Within r2SCAN+rVV10 with HSE06 band edges, a fcc Ni(100) contact to fluorite-type HgF₂(100) (remark: this method failed a lab check: a barrier's change between two metals on one substrate) is found to have an electron barrier of 0.208 eV and a hole barrier of 2.28 eV.
I4/mmm Ba2ZrO4(001) on Fm-3m LiCl(100) was studied in r2SCAN+rVV10, where its work of separation equals 0.407 J/m², its shortest distance across equals 1.83 Å and its interface dipole equals -1.08 eV.